[r²SCAN with semicore states] amorphous Ga-Zn oxide (Ga:Zn = 1:1), O atom (bonded to 2 Ga and 2 Zn at 1.85 to 2.40 Å), defect-free, quenched sample 5 (remark: such values missed their lab check; a learned potential made the glass; the sign means little, as η is near 1): ¹⁷O quadrupole coupling constant (C_Q) = 3.94 MHz